Simulation summary

Calculations on CoCuIn₂ [P6̄m2, no. 187] (9 GPa) with GGA-PBEsol yield a magnetic moment of 0.1 μB per atom. Calculations on VO2 [Pmc21] (+4.5% biaxial strain in the (001) plane) with GGA-PBE (remark: not the ground state) yield a magnetic moment of 0.0 μB per atom. Calculations on VMnP [P4/nmm, no. 129] with r²SCAN (remark: doubtful) yield a magnetic moment of 0.3 μB per atom. As measured, unstrained NiCr2O4 (spinel, Fd-3m) has a saturation moment per atom of 0.043 μB. With r²SCAN, we obtain for NiCr2O4 [Fd-3m] (-2.25% uniaxial strain along [001]) a magnetic moment of 0.6 μB per atom.